Computed values

trigonal BaLaAu2Zn2 (space group No. 164), Ga substitutional on Zn, with 12.5% gallium
functional: r2SCAN meta-GGA
N(E) within ~0.4 eV of EF: 0.693 states/eV per atom